one H2 molecule on free-standing monolayer h-BN with a four-atom hole (one N and its three neighbours) whose 6 rim atoms each carry one H (at the transition state for passing through) was studied in r²SCAN+rVV10, where its widening of the opening (mean in-plane move of the nearest atoms away from the guest) equals 0.04 Å, its largest displacement of an atom of the sheet equals 0.14 Å, its deformation energy of the sheet equals 0.04 eV and its net spin moment equals 0.00 μB.
a single N₂ molecule on suspended graphene with one H-terminated nanopore (one six-atom ring missing, one H on each of 6 rim atoms) (at the transition state for passing through) was studied in r²SCAN+rVV10, where its widening of the opening (mean in-plane move of the nearest atoms away from the guest) equals 0.10 Å, its largest displacement of an atom of the sheet equals 1.11 Å, its deformation energy of the sheet equals 0.66 eV and its net spin moment equals 0.00 μB.
Within r²SCAN+rVV10, H₂ (one molecule) on hexagonal bilayer SiO₂ (free-standing, no defects) (in its well within the opening) is found to have a widening of the opening (mean in-plane move of the nearest atoms away from the guest) of 0.00 Å, a largest displacement of an atom of the sheet of 0.03 Å and a net spin moment of 0.00 μB.